First-principles data

compound  symmetry  method  spectral position of the reflectivity minimum [nm]  reflectance R(λ_dip) [%]
PdAuS2  R-3m  r2SCAN meta-GGA  560  40